1. an isolated pair of neutral Si and La atoms, lowest electronic state found, classical scattering by the repulsive part of the potential, by centre-of-mass energy: scalar-relativistic PBE0 (remark: not checked against measurements) transport cross section at 100 eV 4.55 Å², transport cross section at 300 eV 2.61 Å², transport cross section at 1000 eV 1.27 Å², transport cross section at 3000 eV 0.607 Å²
2. product complex of the gas-phase silylation Rh(hfac)(CO)2 + SiH4 → Rh(SiH3)(CO)2 + Hhfac, singlet; Hhfac: hexafluoroacetylacetone (enol), hfac: hexafluoroacetylacetonate: ωB97X-D3(BJ) r_Rh–O (bond cleaved in the reaction) 2.96 angstrom, Mayer bond order of the Rh–O bond broken in the reaction 0.07, r_H–Si (bond cleaved in the reaction) 5.05 angstrom, Mayer bond order of the H–Si bond broken in the reaction 0.00, Rh–Si separation for the bond created by the reaction 2.38 angstrom, Mayer bond order (MBO) of the Rh–Si bond created during the reaction 0.84
3. bimolecular gas-phase exchange Rh(CH2CHCH2)3 + AlH3 → RhH(CH2CHCH2)2 + AlH2(CH2CHCH2): PW6B95-D3(BJ)//ωB97X-D3(BJ) (remark: not checked against measurements; one step's saddle wasn't found in DFT) enthalpy of the singlet transition state for step 1 of 2 relative to the separated reactants at 298 K -21.3 kJ/mol
4. gaseous BBrI, name: bromoiodoboron: binary-encounter-Bethe (BEB) theory on Hartree-Fock orbitals with an ωB97M-V threshold (remark: not checked against measurements) total ionization cross section at an incident electron energy of 70 eV 10.8 Å², total ionization cross section at an incident electron energy of 100 eV 9.96 Å², total ionization cross section at an incident electron energy of 200 eV 7.32 Å², total ionization cross section at an incident electron energy of 500 eV 4.05 Å², total ionization cross section at an incident electron energy of 1000 eV 2.39 Å²